First-principles data

## BiAs3S6 (P2_1/m), (10-2) face, terminated by Bi over S, from the bulk band edges
r²SCAN+rVV10 results
ionization potential (IP): 5.35 eV